Calculated properties

When hexagonal KBaSb (potassium barium antimonide) (P6₃/mmc) is calculated with hybrid DFT (HSE06), the Hill shear modulus is 13.69 GPa, the E_VRH is 34.50 GPa, the elastic tensor component C11 is 43.21 GPa, the elastic tensor component C12 is 24.44 GPa, the elastic tensor component C13 is 9.86 GPa and the elastic tensor component C33 is 43.12 GPa.